Compound	Space group	Case	Theory	Remark	Result
BrCs₂F	#166	-	HSE	-	mean atomic volume 37.2 Å³/atom
Co₃GaSc₂	#166	under 10 GPa pressure	optPBE-vdW	-	calculated band gap Eg 0.00 eV
AlN₃Sc₂	#12	-	BEEF-vdW	-	mean atomic volume 10.6 Å³/atom
GaInMgSc	#47	-	HSE12s	-	mean atomic volume 20.1 Å³/atom
CdS₂Se₂Zn₃	#35	-	GLLB-SC	-	calculated band gap Eg 2.36 eV
Pt₃Si₂Sr	#191	cell parameters taken from SrPt₃Ga₂	HSEsol+SOC	-	calculated band gap Eg 0.00 eV
GaInNa₂Se₄	#121	-	DFT-LDA	-	average electron effective mass 0.14 m₀
CoSi₂Zr₂	#71	-	MACE-MPA-0 (machine-learned potential)	without LO-TO splitting	ω_max(Γ) 330 cm⁻¹
CdHgSe₄Zn₂	#156	-	HSE	without LO-TO splitting	ω_max(Γ) 224 cm⁻¹
Ca2SnO4	Pbam	-	rigid-ion Morse (force field)	without LO-TO splitting	ω_max(Γ) 724 cm⁻¹
Al₃GaSb₄	#115	-	PET-OMAD-S (machine-learned potential)	without LO-TO splitting	ω_max(Γ) 337 cm⁻¹
Cr₇Mo	#139	+1% (001) biaxial strain	HSE	-	calculated band gap Eg 0.00 eV
HfO₆Sr₂Zr	#6	-	SevenNet-0 (machine-learned potential)	-	modulus of rigidity (Hill average) 23.80 GPa; modulus of elasticity (Hill average) 59.11 GPa; Voigt-Reuss-Hill Poisson ratio ν_VRH 0.242; polycrystalline P-wave velocity 3.853 km/s; vt (polycrystal) 2.248 km/s; θD from elastic constants 277.8 K
GeO₈PbSi₂	#71	-	LAK	-	mean atomic volume 9.8 Å³/atom
Au₄HfZn	#2	-	r²SCAN	-	mean atomic volume 17.5 Å³/atom
Al₄CaNi₂Sc	#38	-	HISS+SOC	-	calculated band gap Eg 0.00 eV
LaLiSe₂	#166	-	HSE	-	E_f -1.93 eV per atom
VMo2TaS8	Pmm2	+3% shear strain between [010] and [100]	rVV10	-	frequency of the lowest Γ-point optical mode (negative values denote imaginary frequencies) 22.22 cm⁻¹
V5Ni	P2/m	+1.5% biaxial strain in the (001) plane, other dimensions held	r2SCAN+rVV10	-	N(E) within ~0.2 eV of EF 1.221 states/eV per atom; E_strained − E_unstrained 7.939 meV/atom; mean in-plane stress σ∥ (positive = tensile) 6.266 GPa
As₄BIn₄Sb	#160	under 3 GPa pressure	HSE	-	mean atomic volume 25.6 Å³/atom
Se₂Si	#122	under 6 GPa pressure	PET-OMAD-S (machine-learned potential)	-	frequency of the lowest Γ-point optical mode (negative values denote imaginary frequencies) 85.05 cm⁻¹; mean phonon thermal conductivity κph at a temperature of 300 K 5.988 W/m·K; phonon thermal conductivity perpendicular to the c-axis at 300 K 5.247 W/m·K; κph ∥ c at 300 K 7.470 W/m·K; isotopically pure lattice thermal conductivity κ_pure at 300 K, averaged over x, y and z 6.368 W/m·K
Al₂AsBP₂	#156	-	PET-MAD-S 1.6+D3(BJ) (machine-learned potential)	-	mean atomic volume 18.1 Å³/atom
AsP₃	#164	-	HSE06+D3(BJ)	doubtful: it relaxed to a cell whose proportions differ from the given one's by over 8%	E_f 0.08 eV per atom
BaAuInGa2	Imm2	on the lattice of BaZnInGa2	LAK	-	N(E) within ~0.2 eV of EF 0.364 states/eV per atom